Task: estimate the CCSD(T) with measured sublimation enthalpies result for the reaction Rh(CH2CHCH2)(CO)2(g) + 3 NH3(g) → Rh(cr) + 3 HCN(g) + 2 CO(g) + 11/2 H2(g).
Answer: ΔH(298 K) of reaction 5.27 eV

Task: estimate the DD-PBE0 on HSE06 geometries result for C on Al's site next to Zn on Al's site in α-Al2O3 (space group R-3c) (charge +1, spin 1/2, about C1 symmetry, nucleus: Al with 6 O at 1.83 to 1.99 Å, 1.83 Å from the atom with the most spin) (remark: the isotropic part lacks core polarization).
Answer: ²⁷Al Fermi contact coupling A_iso -26.4 MHz and b(²⁷Al) = (A∥ − A_iso)/2 1.40 MHz

Q: What does DD-PBE0 on HSE06 geometries give for Se on Si's site next to interstitial O in diamond cubic Si (space group Fd-3m) (charge +1, spin 1/2, about Cs symmetry, nucleus: Si with 4 Si at 2.35 to 2.36 Å, 5.83 Å from the atom with the most spin, mean of 2 alike) (remark: probably depends on the cell's size)?
A: The spin density integrated over the atom's Voronoi cell is 0.008 electrons.

Task: estimate the r2SCAN meta-GGA result for diffusion of the interstitial N along the (112)[1-10] symmetric tilt grain boundary in C11b WSi2 (remark: not checked against measurements).
Answer: migration energy along [1-10] 0.93 eV, migration energy along [11-1] 1.16 eV, lowest activation energy for migration along the boundary minus that in the bulk 0.05 eV and migration barrier in the easiest direction minus the bulk's, plus the segregation energy -1.43 eV

Task: estimate the r2SCAN meta-GGA result for the Si vacancy plus 3 H near the interface of SiO2 on Si0.75Ge0.25(001) pseudomorphic to Si (3.5 Å into the Si0.75Ge0.25 from interface 1) (remark: one site in one model; a nearby site is lower; a lower state of another sort isn't counted; not checked against measurements).
Answer: total binding energy with respect to 3 isolated H atoms (positive = stable), with the charge state held at +1 9.24 eV and binding energy relative to 3 free H atoms (positive if bound), Fermi level at the CBM of Si0.75Ge0.25 8.99 eV

Q: What does HISS give for interstitial oxygen in amorphous Ga2O3 (at a site where it rests at charge 0 as a peroxide ion, with O bonded to Ga at 1.95 Å, Ga at 1.97 Å, and O bonded to Ga at 1.91 Å, Ga at 2.03 Å) (remark: a learned potential made the glass; not checked against measurements, and a related check on crystals missed; a single hole may be bound too weakly; one site in one model; includes a lasting rearrangement of the glass)?
A: The effective two-electron correlation energy (U_eff) is -0.96 eV.

Q: What does r2SCAN meta-GGA give for RuSi (space group #221) (in compression along [111], other stresses relaxed)?
A: The minimum phonon frequency over q-points commensurate with a small supercell at a compressive strain of 8% (excluding acoustic modes at Γ, imaginary given as negative) is 3.68 THz and the minimum phonon frequency over q-points commensurate with a small supercell at a compressive strain of 10% (excluding acoustic modes at Γ, imaginary given as negative) is 2.76 THz.

Q: What does r2SCAN meta-GGA give for AsGaIn≡As• near Al2O3 on As-terminated In0.5Ga0.5As(001) (1.4 Å into the In0.5Ga0.5As from interface 2, the lower As-terminated (001) face of In0.5Ga0.5As against Al2O3, total charge 0, reaction: among the atoms of As-H + HF, a step that breaks As-H, As-H and Al-F and forms As-F and H-H) (remark: one path at one site in one model; a more direct path may be much lower; the end is hardly a minimum; the climb out of an intermediate well exceeds this barrier; more than one step, with one saddle converged; not checked against measurements)?
A: The activation energy for the reverse reaction, Ea,r is 0.01 eV.

Q: What does r2SCAN+rVV10 give for the reaction O-W(NtBu)2(NMe2)* + NH2 → O-W(NtBu)2(NMeCH2)* + NH3 (hydrogen abstraction by a radical; following O-H* + W(NtBu)2(NMe2)2 → O-W(NtBu)2(NMe2)* + HNMe2; the grafted W is bonded to one O of the surface) on α-cristobalite SiO2(101) surface with 4.9 single silanol groups/nm² (1.63 nm² cell)?
A: The post-reaction HOMO level of the slab relative to E_vac (any gaseous by-product removed) is -4.14 eV, the E_LUMO of the reacted slab vs. vacuum (any gas-phase product removed) is -2.60 eV and the difference in surface-normal dipole per cell, reacted surface without any gaseous product minus the step's starting surface (positive towards the vacuum) is 0.07 e Å.

Task: estimate the transition-state theory with Eckart tunneling on ωB97M-V//ωB97X-D3(BJ) result for the gas-phase ligand exchange VOCl3 + (CH3)2NNH2 → VO(CH3N(CH3)NH)Cl2 + HCl (remark: this method missed its lab check on rates; overstated, as the saddle lies below the reactants).
Answer: log₁₀[k∞(100 °C)/(cm³ molec⁻¹ s⁻¹)] -14.7, log₁₀[k∞(200 °C)/(cm³ molec⁻¹ s⁻¹)] -14.9, log₁₀[k∞(300 °C)/(cm³ molec⁻¹ s⁻¹)] -15.1 and log₁₀[k∞(400 °C)/(cm³ molec⁻¹ s⁻¹)] -15.1

Q: What does ωB97X-D3(BJ) give for an intermediate in the gas-phase ligand-exchange reaction ScCl3 + BBr3 → ScBrCl2 + BBr2Cl (singlet, with both the old and the new bonds, off the path)?
A: The boron–chlorine distance for the bond that the reaction forms is 1.84 angstrom and the Mayer bond order of the B–Cl bond formed in the reaction is 1.06.

Task: estimate the PBEsol on r2SCAN geometries result for vacancy-mediated migration of Pt in Nb4N3 (space group #139) (on Nb's site, paired with a vacancy of Nb) (remark: not checked against measurements).
Answer: impurity–vacancy binding energy (positive if attractive) 0.58 eV

Task: estimate the r2SCAN meta-GGA result for an O atom (bonded to 1 In, 1 Ga and 2 Zn; 3.88 Å from the defect) at interstitial H (charge +1; as a hydroxyl; nearest metals In at 2.5 Å, Zn at 2.5 Å, Zn at 2.8 Å, In at 2.9 Å and In at 3.0 Å) in amorphous In-Ga-Zn oxide (In:Ga:Zn = 3:2:1) (remark: not checked against measurements; a learned potential made the glass; without the cell's charged background, about 0.2 eV higher per unit of positive charge; with the core hole its sign may differ).
Answer: ΔEB(O 1s, initial state) with respect to the pristine-film O average 0.53 eV and defect-induced initial-state shift in the O 1s binding energy of the same atom 0.19 eV

Q: What does r2SCAN ΔSCF on r2SCAN+rVV10 geometries give for a Mo atom (in MoO2; bonded to 2 O, and to 2 Ge of the surface) of the adsorbed product of the step MoO2Cl* → MoO2* + Cl* (earlier: MoO2Cl2 dissociates at its bond to Cl) on bare (100)-oriented germanium surface with asymmetric dimers in a primitive (2×2) pattern (coverage 0.78 per nm²) (remark: not checked against measurements; the product may have lower forms; less sure for a transition metal in a compound)?
A: The initial-state Mo 3d5/2 binding-energy shift vs. Mo bound to 2 O and 2 Cl in MoO2Cl2(g) is -2.68 eV.

Task: estimate the DD-PBE0 + transition-state theory with r2SCAN prefactors result for hydrogen interstitial (H_i) in amorphous Sn-Zn oxide with Sn:Zn = 1:2 (154-atom sample no. 2) (remark: a learned potential made the glass; the activation energy is too high, to judge by measurements on In-Ga-Zn oxides).
Answer: log10 D_eff [cm²/s] (T = 100 °C, EF = CBM, trapping at q = -1) -17.3, log10 D_eff [cm²/s] (T = 200 °C, EF = CBM, trapping at q = -1) -13.6, log10 D_eff [cm²/s] (T = 300 °C, EF = CBM, trapping at q = -1) -11.1 and log10 D_eff [cm²/s] (T = 400 °C, EF = CBM, trapping at q = -1) -9.5

Task: estimate the r2SCAN meta-GGA result for a Si dangling bond (backed by two Si and one Ge, a centre of the Pb family) near the interface of SiO2 on Si0.5Ge0.5(001) coherently strained to Si (0.9 Å into the Si0.5Ge0.5 from interface 1, total charge 0, reaction: Si-Cl + H2O → Si-OH + HCl) (remark: one path at one site in one model; not checked against measurements).
Answer: activation barrier in the forward direction 0.67 eV, activation energy for the reverse reaction, Ea,r 0.21 eV and reaction energy, ΔE 0.46 eV

Q: What does harmonic transition-state theory on r2SCAN+rVV10//rev-vdW-DF2 give for the surface step Ru(acac)3* + H* → Ru(acac)2* + Hacac* on the ruthenium (10-15) surface (Hacac: acetylacetone (enol), acac: acetylacetonate) (remark: the same calculation in rev-vdW-DF2 missed its lab check on barriers; the path may rise further; the barrier may be far too high, as the path may not begin at the reactant's lowest pose; only an estimate, as no saddle converged)?
A: The 200 °C forward rate constant per site at unit coverages, log10(k/s⁻¹) is 6.5, the 300 °C forward rate constant per site at unit coverages, log10(k/s⁻¹) is 7.5, the 400 °C forward rate constant per site at unit coverages, log10(k/s⁻¹) is 8.2 and the base-10 logarithm of the per-site reverse rate constant in s⁻¹ at 300 °C and unit coverages is -1.2.

Q: What does r2SCAN meta-GGA give for an O vacancy near the interface of amorphous SiO2 on rutile SnO2(101) (1.9 Å into the rutile SnO2 from interface 1, total charge +1, reaction: H in the O vacancy → the vacancy + H on a nearby anion) (remark: one path at one site in one model; a route with other bond changes is lower; only H's modes are counted; not checked against measurements)?
A: The ZPE(TS) − ZPE(initial state), H isotope is -0.048 eV, the zero-point energy contribution to the forward reaction barrier for deuterium is -0.034 eV, the zero-point shift of the backward barrier, protium is -0.189 eV, the ZPVE correction to the reverse reaction barrier with D is -0.133 eV, the reaction ZPE change, products minus reactants, with ¹H is 0.140 eV and the ΔZPE of reaction for D is 0.099 eV.

Task: estimate the r2SCAN+rVV10//rev-vdW-DF2 result for the reaction Si3H8* → SiH3SiH2* + SiH3* on Co/Si-terminated CoSi(100) precovered with 3.2 Me-amd per nm² (1.56 nm² cell, Me-amd: N,N'-dimethylacetamidinate) (remark: the same calculation in rev-vdW-DF2 missed its lab check on clean surfaces' barriers; the layer has a lower arrangement that the search missed; the barrier may be far too high, as the path may not begin at the reactant's lowest pose; the barrier may be too low, as DFT didn't follow the whole path; the slab's lower magnetic state isn't used).
Answer: reverse activation energy relative to the separately adsorbed products 2.25 eV and ETS relative to the gas-phase reactant 0.32 eV

Task: estimate the r2SCAN+rVV10 result for (001)-oriented polar orthorhombic Hf0.5Zr0.5O2 (space group Pca2_1) between short-circuited nitrogen-terminated HfN(111) electrodes (8 cation planes thick, ordered alloy, rock-salt HfN strained to fit the film, abrupt single-domain model, polarization counted from cubic fluorite, planes counted from the interface that the polarization points away from) (remark: not checked against measurements; the electrode is strained by up to 5.3%; an electrode reconstructed).
Answer: average Bader charge of the cations in cation plane 7 2.64 e and average Bader charge of the cations in cation plane 8 2.54 e

Task: estimate the HSE06 (partly with r2SCAN force constants) + T-matrix and Boltzmann transport result for the N_i defect in zincblende InP (neutral, 1 unpaired electron, 1e20 defects/cm³) (remark: the same calculation in r2SCAN missed its lab check; leaves out scattering by the defect's spin or reorientation; from a small supercell, whose images affect the defect strongly; rough, as an atom is too loosely held to be harmonic).
Answer: κ_lat(200 K) 37.9 W/mK, κ_lat(400 K) 21.4 W/mK and κ_lat(600 K) 15.0 W/mK

Q: What does r2SCAN molecular dynamics give for the recoil ejection of Si from the surface of β-Si3N4(10-10) surface, modified from bare by replacing 2 N with 3 O (3.0 nm⁻²) (kick along the outward normal to the Si atom, which has 2 Si-N and 2 Si-O bonds to the surface and lies 0.88 Å below the highest atom, 1.32 nm² cell at 0 K, one trajectory after a recoil of 21.42 eV)?
A: The m(Si) within the atomic spheres at t = 4.55 fs is 0.00 μB, the m(Si) within the atomic spheres at t = 9.68 fs is 0.23 μB, the m(Si) within the atomic spheres at t = 14.29 fs is 0.25 μB, the m(Si) within the atomic spheres at t = 20.15 fs is 0.01 μB, the m(Si) within the atomic spheres at t = 26.53 fs is 0.02 μB and the m(Si) within the atomic spheres at t = 32.64 fs is 0.08 μB.

Task: estimate the r2SCAN+rVV10 + harmonic transition-state theory on rescaled r2SCAN geometries and vibrations result for interstitial He (He_i) diffusion in Ti2N (space group #136) (in the fastest direction, along [001], under 1 bar of He, as if the solution stayed dilute and no compound formed) (remark: not checked against measurements; in at least one functional the barrier is too small to resolve; rough, as the barrier is comparable to kT).
Answer: log₁₀ of the permeability Φ (atoms m⁻¹ s⁻¹) at 100 °C -26.7, log₁₀ of the permeability Φ (atoms m⁻¹ s⁻¹) at 400 °C -7.6 and log₁₀ of the permeability Φ (atoms m⁻¹ s⁻¹) at 800 °C 1.2

Task: estimate the LAK on r2SCAN geometries result for a Ga atom (bonded to 4 O; 3.09 Å from the defect) at an O vacancy (charge +2; the missing O was bonded to 3 Ga; nearest metals Ga at 2.3 Å, Ga at 2.4 Å, Ga at 2.7 Å, Zn at 2.9 Å and Ga at 3.1 Å) in amorphous Ga-Zn mixed oxide with a molar Ga-to-Zn ratio of 2:1 (remark: such values missed their lab check; a learned potential made the glass; includes a lasting rearrangement of the glass).
Answer: C_Q (e²qQ/h) of ⁷¹Ga 15.0 MHz